Calculated properties

- WSnS$_{2}$Se$_{2}$ [P-6m2], Pb substituting for Sn, 1 in every 4 substituted: r2SCAN+SOC electronic density of states near the Fermi level (within about 0.4 eV) 0.329 states/eV per atom
- HfCoSi [P4/nmm], neutral Si-on-Co antisite, calculated in a cell of 24 atoms: DFT-HSE06 electronic density of states near the Fermi level (within about 0.4 eV) 0.364 states/eV per atom
- orthorhombic ZnCu2GeS2Te2 [Fmm2], neutral Ge-site vacancy, supercell size: 32 atoms: WC electronic density of states near the Fermi level (within about 0.4 eV) 0.363 states/eV per atom
- CaGa3Al [I4mm], neutral Ca vacancy, 25-atom cell: SCAN electronic density of states near the Fermi level (within about 0.4 eV) 0.273 states/eV per atom
- Hf5Ga2Sb [Fmmm], As substituting for Sb, 1 in 4: OFR2 electronic density of states near the Fermi level (within about 0.4 eV) 0.977 states/eV per atom
- LaZnAl [Imm2]: DFT-PBEsol (remark: doubtful: the average over energy may be far from the value at the Fermi level itself, and can even change the other way) electronic density of states near the Fermi level (within about 0.4 eV) 0.610 states/eV per atom
- hexagonal GaTe [P63/mmc], Au substituting for Te, 1 in 16: rVV10 electronic density of states near the Fermi level (within about 0.4 eV) 0.105 states/eV per atom
- zirconium monosulfide (ZrS) [P4/nmm]: r2SCAN+rVV10 electronic density of states near the Fermi level (within about 0.4 eV) 0.569 states/eV per atom
- CaIr$_{2}$Sn$_{2}$ [P4/nmm], neutral missing Ir atom (4-fold site), calculated in a cell of 30 atoms: DFT-r2SCAN electronic density of states near the Fermi level (within about 0.4 eV) 0.478 states/eV per atom
- Pd6BiO8 [Fm-3m]: HSE12s electronic density of states near the Fermi level (within about 0.4 eV) 0.179 states/eV per atom
- LaFePtB2 [F222]: HSEsol (remark: doubtful: the average over energy may be far from the value at the Fermi level itself, and can even change the other way) electronic density of states near the Fermi level (within about 0.4 eV) 0.272 states/eV per atom
- Nb$_{2}$CP [P6$_{3}$/mmc], As substituting for P, dopant: As, 12.5%: DFT-PBEsol electronic density of states near the Fermi level (within about 0.4 eV) 0.340 states/eV per atom